Calculations on the aqueous equilibrium [Ir(NH3)4(H2O)2]³⁺ + NH3 ⇌ [Ir(NH3)5(H2O)]³⁺ + H2O with r²SCAN-D4/SMD//B3LYP-D4 with 12 explicit outer waters (remark: the same calculation in ωB97M-V/SMD missed its lab check; the method's mean absolute error on like measurements is 1.9 log units) yield a binding constant expressed as log10 K at 25 °C of 9.7.
With r²SCAN+rVV10, we obtain for the reaction Ta(NMe2)5 → Ta(NMe2)4* + NMe2* (Ta(NMe2)5 = pentakis(dimethylamido)tantalum) at a full inhibitor layer of butanethiol (bound by BuSH → C4H9* + S* + ½ H2; 2.7 per nm²), less one molecule per cell, on bare W(110) surface (supercell area of 1.48 nm²) (remark: not checked against measurements; a product has no bond to the surface, and might desorb; the inhibitors move aside, over an unknown barrier) a ΔE_rxn (separated reactants → adsorbed products) of -0.66 eV.
With r2SCAN, we obtain for cleavage along the (100) plane of Al (Fm-3m) (cut across the 1.99 Å interlayer gap) (remark: not checked against measurements) an ideal work of separation to form two surfaces relaxed with (1×1) periodicity of 2.17 J m⁻², a rigid decohesion energy (sum over both surfaces, no relaxation) of 2.18 J m⁻², a peak tensile stress in unrelaxed cleavage of 16.0 GPa, a separation δ at maximum traction of 0.6 Å and an unrelaxed cleavage energy per broken bond of 0.27 eV.
Calculations on Na on Si's site in 4H-SiC (P63mc) (4H polytype, quasi-cubic (k) Si site, neutral, 3 unpaired electrons, 1e20 defects/cm³, averaged over directions) with PBEsol (partly with r²SCAN force constants) + T-matrix and Boltzmann transport (remark: the same calculation in r2SCAN missed its lab check; leaves out scattering by the defect's spin or reorientation; the change in the bonds probably reaches beyond the atoms calculated; from a small supercell, whose images affect the defect strongly) yield a lattice thermal conductivity at 300 K with defect scattering from the mass difference only of 414 W m⁻¹ K⁻¹ and a lattice thermal conductivity κ_L at 300 K including only the force-constant perturbation of the defect of 163 W m⁻¹ K⁻¹.
Calculations on the reaction [C2H3O2]* + Ru(EtCp)2 → EtCp* + [C2H3O2]Ru(EtCp) (Ru(EtCp)2 = bis(ethylcyclopentadienyl)ruthenium) at a full inhibitor layer of acetic acid (bound by AcOH + OH* → C2H3O2* + H2O; 0.7 per nm²) on methylated a-SiO2 (SiOCH model) with 2.8 Si-CH3 and 1.4 OH per nm² (1.45 nm² surface unit cell, gas-phase pressure of 10 Pa) with transition-state theory on r²SCAN+rVV10 (remark: not checked against measurements; a higher saddle may lie on the way; from a constrained structure, not a true saddle; one patch of a glass that a learned potential made; the slab may have a lower form; with estimated vibrations) yield a log10 of the net rate per site in s⁻¹ at 150 °C, for this reaction in the absence of competing ones of -30.1, a log10 of the net rate per site in s⁻¹ at 250 °C, for this reaction in the absence of competing ones of -24.3 and a log10 of the net rate per site in s⁻¹ at 350 °C, for this reaction in the absence of competing ones of -20.6.
Calculations on a 4-atom Mo cluster on bare Si(100), with buckled dimers (p(2×2)) (unreacted with the surface) with r²SCAN+rVV10 (remark: this method missed its lab check; an atom lies within the surface; a much lower form may have been missed; rests on an intact structure that is metastable against reacting with the surface; the flat form isn't level) yield an energy of the heaped or upright form less the flat-lying form of -1.01 eV.
With HSE06, we obtain for a silicon-on-gallium substitution paired with the oxygen self-interstitial in InGaZnO4 (P2/m) (cation-ordered structure, lowest-energy configuration for each charge state) (remark: not checked against measurements) a (+1/-1) charge transition level above the VBM at -1.5% hydrostatic volume change of 2.122 eV, a (+1/-1) charge transition level above the VBM at +1.5% hydrostatic volume change of 2.179 eV, a CTL (+1/-1) referenced to the valence band edge, -2% in-plane biaxial strain on (001) of 2.433 eV, a CTL (+1/-1) referenced to the valence band edge, +2% in-plane biaxial strain on (001) of 1.891 eV, an ε(+1/-1) − E_VBM under [100] uniaxial stress at -1% strain of 2.163 eV and an ε(+1/-1) − E_VBM under [100] uniaxial stress at +1% strain of 2.144 eV.
Calculations on a surface Ru atom (bonded to O and 9 Ru, and to 2 C of the adsorbate; 0.9 Å below the adsorbate-free surface's top heavy atom) beside the adsorbed product of the step Ru(dmbd)(CO)3 → Ru(dmbd)(CO)2* + CO* (dmbd = 2,3-dimethylbutadiene) on Ru(0001), with a quarter layer of O in hcp hollows (2×2) (coverage 0.99 per nm²) with RPBE ΔSCF on r²SCAN+rVV10 geometries (remark: its lab check passed, but had no case like this; the product may have lower forms) yield a Ru 3d5/2 core-level binding energy (CLBE, Fermi-level reference, aligned to one measured peak) of 280.26 eV and a ΔE_B(Ru 3d5/2) relative to the substrate line of 0.26 eV.
Calculations on a C atom (in CH3; bonded to 3 H, and to Si of the surface) of reacted AlMe2(OiPr) (split into C4H10AlFO (with F from the slab, on F) and CH3 (on Si)) on β-Si3N4(0001) with 6.0 F and 6.0 NH per nm² (surface coverage 0.67 nm⁻²) with r²SCAN ΔSCF on r²SCAN+rVV10 geometries (remark: not checked against measurements; other products may be lower) yield a ΔBE(C 1s) vs. C bonded to 3 H and Al in AlMe2(OiPr)(g) of -0.34 eV, an initial-state part of the C 1s shift (relative to C bonded to 3 H and Al in gaseous AlMe2(OiPr)) of 0.80 eV and a final-state (screening) part of the C 1s shift (relative to C bonded to 3 H and Al in gaseous AlMe2(OiPr)) of -1.14 eV.
Calculations on Si2Cl6* → SiCl2SiCl3* + Cl* on O-precovered, Si-terminated tetragonal MoSi2(112) (9.7 O/nm²) (A = 1.24 nm²) with RPBE//rev-vdW-DF2 (remark: the surface itself rearranges; the layer rearranges into a lower form than its reference; the layer has a lower arrangement that the search missed; counts from the reactant's rearranged layer; the search may have missed a lower arrangement of the layer; may include a further rebuilding of the surface; the barrier may be too low, as DFT didn't follow the whole path; the reactant is unbound in this method, so this means little) yield an E_a from the adsorbed reactant of 1.10 eV.
With r²SCAN on r²SCAN+rVV10 geometries, we obtain for a free-standing (101) slab of polar orthorhombic (Pca21) ZrO2 with 8 cation layers (polar c axis, 3 O replaced with F (2 F per O) on each face of a 37 Å² surface cell) (remark: not checked against measurements) an energy of the uncleaved crystal above the bulk monoclinic phase (space group P21/c) of 50.0 meV per cation.
With ωB97M-V//r²SCAN+rVV10, we obtain for an inhibitor layer of hexanethiol (bound by HexSH + OH* → C6H13S* + H2O) on OH-terminated amorphous HfO2 (6.7 OH nm⁻²) (supercell area of 1.19 nm²) (remark: r2SCAN+rVV10 missed its lab check on layers' densities and losses; one patch of a glass that a learned potential made; the full layer is unfavourable at 200 °C and 100 Pa) a saturation density of molecules, until sites are exhausted or further molecules bind over 0.8 eV more weakly than the first of 4.2 molecules per nm².
Calculations on NaCl-type AlN with 12.5% Zn and 12.5% Si substitution on the cation sublattice (fully relaxed, single Al36Zn6Si6N48 SQS) with LDA (remark: not checked against measurements) yield an a of 4.026 Å.
With LDA, we obtain for ZrO2:Te (Pca2₁, Te on 12.5% of cation sites) (stress-free, one SQS (Zr28Te4O64), homogeneous switching, polar layers become spacers and spacers become polar) (remark: not checked against measurements) a polarization switching barrier of 74.4 meV per formula unit, a total energy change on polarization reversal with the dopant configuration frozen of 6.9 meV per formula unit and a P_s = ΔP/2 along the c axis of 47.2 μC/cm2.
Calculations on H/Al3Ti(110) (Al-terminated surface) (lowest-energy site at a coverage of 1.4 H/nm²) with BEEF-vdW on rescaled rev-vdW-DF2 geometries (remark: the same calculation in rev-vdW-DF2 missed its lab check on pure metals) yield an energy change per hydrogen atom adsorbed from H2 gas (negative if energy is released) of 0.00 eV.
Calculations on the gas-phase reaction Mo(MeCp)(CO)(NO) + Si(NH2)4 → MoH(NHSi(NH2)3)(MeCp)(CO)(NO) (second reactant: a molecular model of an amino group; surface modeled: silicon nitride) with PBE0-D3(BJ)//ωB97X-D3(BJ) (remark: not checked against measurements) yield a Δ‡H at 298 K (singlet PES, referenced to separated reactants) of -18.6 kJ/mol.